Formula	Symmetry	System	Functional	Remark	Result
an antiparallel bilayer of SnS2 on ZrS2 in AbC BaC stacking	-	sites lettered from the bottom, anions in capitals, strained to a common lattice	optB86b-vdW	not checked against measurements	VBM relative to the vacuum level above -6.616 eV; E_CBM w.r.t. the vacuum above the top surface -5.567 eV
bare (0001)-oriented Ru relative to (0001)-oriented β-Si3N4 with surface group densities of 6.0 nm⁻² for OH and 6.0 nm⁻² for NH	-	initial uptake of bis(ethylcyclopentadienyl)ruthenium after the inhibitor 3-hexyne (100 Pa; a full layer wherever it stays), precursor at 10 Pa	transition-state theory on rev-vdW-DF2//r2SCAN+rVV10 (no better than guessing on published processes)	this method missed its lab check on sticking probabilities; first steps on ideal surfaces, not a film's selectivity; the slab has a lower form; this approach missed its lab check on selectivity; uptake on Ru(0001) is rough	base-10 logarithm of the Ru(0001)-to-hydroxylated-Si3N4 uptake rate ratio at 150 °C 2.2; base-10 logarithm of the Ru(0001)-to-hydroxylated-Si3N4 uptake rate ratio at 250 °C 0.5; base-10 logarithm of the Ru(0001)-to-hydroxylated-Si3N4 uptake rate ratio at 350 °C -0.6
bare Cu(111) surface	-	reaction [C6H13S]* + Hf(NMe2)4 → NMe2* + [C6H13S]Hf(NMe2)3 (Hf(NMe2)4 = tetrakis(dimethylamido)hafnium) at a full inhibitor layer of hexanethiol (bound by HexSH → C6H13S* + ½ H2; 6.1 per nm²), less one molecule per cell,, 1.48 nm² cell, gas at 10 Pa	transition-state theory on r2SCAN+rVV10	not checked against measurements; from a constrained structure, not a true saddle; with estimated vibrations	base-10 logarithm of the Arrhenius A factor for reaction from the adsorbed precursor state in s⁻¹ at 250 °C 9.9; log10 of the forward rate constant from the adsorbed state (s⁻¹) at 250 °C -42.2
ZrSiO4 (zirconium(IV) silicate)	I41/amd	point defect As(O)	DD-RSH-CAM	this method missed its lab check on levels	full width at half maximum of the emission band at 300 K for hole capture at charge -1 0.66 eV
the reaction HF* → F* + H* on Si-terminated NiSi2(111)	-	-	rev-vdW-DF2	not checked against measurements	energy change of the surface reaction, each species adsorbed on its own -1.61 eV
Cu2O(100) with 5.6 bridging OH per nm² (a model of copper's native oxide)	-	reaction O-H* + HfCl4 → O-HfCl3* + HCl, 1.43 nm² cell	optB88-vdW//r2SCAN+rVV10	not checked against measurements	E(adsorbed products) − E(separated reactants) -0.71 eV; energy of the separated products relative to the separated reactants -0.71 eV; gaseous product desorption energy 0.01 eV
pair of neutral Ne and Ti atoms in vacuum	-	lowest electronic state found, relative to the separate atoms	scalar-relativistic r2SCAN	not checked against measurements; r2SCAN's free Ti atom has a configuration that isn't the lowest in CCSD(T)	V(r = 0.7 Å) 165.3 eV; V(r = 0.8 Å) 104.3 eV; V(r = 0.9 Å) 69.09 eV; V(r = 1 Å) 46.42 eV; V(r = 1.1 Å) 30.78 eV; V(r = 1.2 Å) 20.08 eV
HfN (hafnium(III) nitride)	Fm-3m	vacancy-mediated Ni diffusion, on Hf's site, paired with a vacancy of Hf	PBEsol on r2SCAN geometries	the same calculation in r2SCAN missed its lab check	activation energy of diffusion at a fixed vacancy concentration 2.93 eV
amorphous InGaZnO4 quenched at 270 K/ps	-	Ga atom (bonded to 5 O; to 4 O without the defect; 2.69 Å from the defect) at an O vacancy (charge 0; the missing O was bonded to 1 Ga and 2 Zn; nearest metals Ga at 1.5 Å, Zn at 1.7 Å, Zn at 1.9 Å, Ga at 2.7 Å and Ga at 2.7 Å)	HSE06 on r2SCAN geometries	such values missed their lab check; a learned potential made the glass; includes a lasting rearrangement of the glass	⁷¹Ga quadrupole coupling constant (C_Q) -26.3 MHz
reaction 5/2 [Al(N(CH3)2)3]2(g) + TaCl5(g) → Ta(s) + 5 Al(N(CH3)2)2Cl(g) + 5 CH3NCH2(g) + 5/2 H2(g)	-	-	ωB97M-V with measured sublimation enthalpies	this method missed its lab check	enthalpy change of the reaction at 298 K 9.69 eV
amorphous In-Ga mixed oxide with a molar In-to-Ga ratio of 1:2	-	H atom (neighbours In at 1.83 Å (which has 4 O), Ga at 2.08 Å (4 O); nearest O at 2.44 and 2.71 Å) at an O vacancy holding one H (charge +1; as H on metal; the missing O was bonded to 1 In and 3 Ga; nearest metals Ga at 2.1 Å, Ga at 2.1 Å, In at 2.2 Å, Ga at 2.4 Å and Ga at 3.2 Å)	HSE06 on r2SCAN geometries	such values missed their lab check, which had only other elements; a learned potential made the glass	C_Q (e²qQ/h) of ²H 0.052 MHz; EFG tensor asymmetry 0.21
V_O–H complex near the a-Al2O3/a-InGa3Zn2O8 interface	-	1.2 Å into the amorphous Al2O3 from interface 1	hybrid DFT (HSE06)	one site in one model; includes a wider rearrangement of the stack; not checked against measurements	H binding energy at fixed charge state q = +1 (free-atom reference, positive = bound) 3.39 eV